Computed values

[r²SCAN+rVV10] Fe_2 supported on the 0.25 ML (2×2) phase of hcp-bound O on Ru(0001), lowest-energy structure found, surface reactions included (remark: it reacts with the surface, and a lower structure may well be missing; the slab's magnetism may be an artefact): closest Fe···Fe contact within the cluster = 2.62 Å, shortest bond length to surface O = 1.77 Å, sum of the Bader charges of the cluster atoms = 1.70 e, net Hirshfeld spin moment of the cluster = 0.0 μB, cluster–support adhesion energy, E_adh (gas-phase cluster fixed in the adsorbed geometry as reference, positive for binding) = 7.32 eV
[r²SCAN+rVV10] a 4-atom Fe cluster on bare ZrN(100), lowest flat-lying form (remark: its magnetic state differs between methods): closest Fe···Fe contact within the cluster = 2.46 Å, shortest bond length to surface N = 2.02 Å, sum of the Bader charges of the cluster atoms = -0.29 e, net Hirshfeld spin moment of the cluster = 13.2 μB, cluster–support adhesion energy, E_adh (gas-phase cluster fixed in the adsorbed geometry as reference, positive for binding) = 8.14 eV
[r²SCAN+rVV10] Fe_n cluster (n = 2) adsorbed on a 1T-phase PtSe2 monolayer, minimum-energy surface-parallel geometry (remark: the flat form may be barely stable, or a saddle; the flat form isn't level): closest Fe···Fe contact within the cluster = 2.19 Å, shortest bond length to surface Se = 2.42 Å, sum of the Bader charges of the cluster atoms = 0.75 e, net Hirshfeld spin moment of the cluster = 6.5 μB, cluster–support adhesion energy, E_adh (gas-phase cluster fixed in the adsorbed geometry as reference, positive for binding) = 2.37 eV
[r²SCAN+rVV10] a 4-atom Fe cluster on bare Si(100), with buckled dimers (p(2×2)), lowest heaped or upright form (remark: may include a change of the surface itself; an atom lies within the surface; the lowest form lies wholly beneath the top layer): closest Fe···Fe contact within the cluster = 2.27 Å, shortest bond length to surface Si = 2.26 Å, net Hirshfeld spin moment of the cluster = 9.3 μB, cluster–support adhesion energy, E_adh (gas-phase cluster fixed in the adsorbed geometry as reference, positive for binding) = 10.20 eV
[r²SCAN+rVV10] Fe_5 on clean GaN(10-10), minimum-energy surface-parallel geometry: closest Fe···Fe contact within the cluster = 2.30 Å, shortest bond length to surface N = 1.89 Å, sum of the Bader charges of the cluster atoms = 1.45 e, net Hirshfeld spin moment of the cluster = 16.4 μB, cluster–support adhesion energy, E_adh (gas-phase cluster fixed in the adsorbed geometry as reference, positive for binding) = 10.03 eV
[r²SCAN+rVV10] Fe_n cluster (n = 2) adsorbed on a 1T-phase HfS2 monolayer, minimum-energy surface-parallel geometry: closest Fe···Fe contact within the cluster = 2.30 Å, shortest bond length to surface S = 2.19 Å, sum of the Bader charges of the cluster atoms = 1.02 e, net Hirshfeld spin moment of the cluster = 5.0 μB, cluster–support adhesion energy, E_adh (gas-phase cluster fixed in the adsorbed geometry as reference, positive for binding) = 4.38 eV
[r²SCAN+rVV10] 6-atom Fe cluster on bare W-terminated WC(0001), most stable 3D or vertical isomer (remark: its magnetic state differs between methods): closest Fe···Fe contact within the cluster = 2.27 Å, shortest bond length to surface W = 2.41 Å, sum of the Bader charges of the cluster atoms = -0.35 e, net Hirshfeld spin moment of the cluster = 17.5 μB, cluster–support adhesion energy, E_adh (gas-phase cluster fixed in the adsorbed geometry as reference, positive for binding) = 14.71 eV